Computed values

r²SCAN+rVV10 run on Cs3SbTe4 (P1) finished: formation energy from the elements = -0.8 eV atom⁻¹
r2SCAN run on ZrPd2 (C2/m), without spin polarization finished: crystallographic density D_x = 9.72 g/cm3, atomization energy per atom = 5.35 eV atom⁻¹, D(E_F) = 0.456 per eV per atom
HSE06, with the vacuum from r²SCAN+rVV10 run on ordered Tl3SeI0.5Br0.5 (Pmn21), (001) slab finished: ionisation energy calculated with HSE06 = 4.34 eV, HSE06 electron affinity of the most stable surface = 3.14 eV
r2SCAN run on Ca3Si4 (P21/m) finished: computed bandgap = 0.0 eV [experimental value: Ca3Si4 (P63/m): band gap = 0.63 eV (indirect; film composition close to Ca3Si4)]
HSE06+D3 run on CdAl2Te4 (P-42m) finished: computed bandgap = 2.3 eV
DD-r²SCANH with spin-orbit coupling run on CaSbO2I (P21/m) finished: computed bandgap = 4.1 eV
r2SCAN run on Li3InO3 (R-3) finished: crystallographic density D_x = 4.34 g/cm3, energy relative to competing phases = 17 meV atom⁻¹, atomization energy per atom = 4.18 eV atom⁻¹ [experimental value: Li3InO3 (P-3c1): density = 4.4 g/cm³ (single crystal, X-ray density, X-ray diffraction)]
learned potential, on a structure that it relaxed and DFT didn't run on NiPtGa2 (Fm-3m), (110) slab finished: adsorption energy of atomic carbon with the structure optimized and evaluated by a machine-learning potential = 3.40 eV, MLIP adsorption energy of CH3 (MLIP-relaxed structure) = 0.93 eV, ΔE_ads(C) − ΔE_ads(CH3) (MLIP energies, MLIP-relaxed geometry) = 2.47 eV